DFT results

Formula & Space group & Case & Theory & Result \\
\hline
strontium silver gallium sulfide SrAg$_{2}$GaS$_{4}$ & - & (100) surface slab, film thickness ~10 Å, plane indexed on the ordered lattice, O replacing the outermost S atoms & r2SCAN & density of states within about 0.2 eV of the Fermi energy 0.393 states/eV per atom \\
Sc-Zr-Zn compound ScZr$_{2}$Zn$_{5}$ & I4/mmm, no. 139 & (100) slab, thickness t = 6.6 Å & LDA & density of states within about 0.2 eV of the Fermi energy 0.861 states/eV per atom \\
calcium rhodium antimonide Ca$_{2}$Rh$_{2}$Sb & C2/c, no. 15 & (100) slab, thickness t = 14.4 Å & r2SCAN & density of states within about 0.2 eV of the Fermi energy 0.368 states/eV per atom \\
Mg-Cu compound MgCu$_{5}$ & C2/m, no. 12 & - & PBEsol & density of states within about 0.2 eV of the Fermi energy 0.316 states/eV per atom; VRH shear modulus G 43.82 GPa; E$_{VRH}$ 118.0 GPa; ν$_{VRH}$ 0.346; speed of sound (longitudinal, polycrystalline) 4.917 km/s; aggregate shear-wave velocity V$_{S}$ 2.383 km/s \\
Pd2Cu & I4/mmm & (101) surface, 13.2 Å film & HSE06 & density of states within about 0.2 eV of the Fermi energy 0.505 states/eV per atom \\
Ag1 Al2 Pt1 Ti2 & P$\bar{6}$m2, #187 & (11$\bar{2}$0) surface, 8.8 Å thin film & r²SCAN+SOC & density of states within about 0.2 eV of the Fermi energy 0.896 states/eV per atom \\
Rh-Pt-Zn compound RhPt$_{2}$Zn & - & (100) surface slab, thickness ≈ 8 Å, indexed as {110} in the underlying tetragonal cell, Ir substituted for the outermost Pt & HSE06 & density of states within about 0.2 eV of the Fermi energy 0.626 states/eV per atom \\
Au-In-Bi compound Au$_{3}$In$_{2}$Bi$_{2}$ & C2/m, no. 12 & (001) slab, thickness t = 11.5 Å & optB88-vdW & density of states within about 0.2 eV of the Fermi energy 0.341 states/eV per atom \\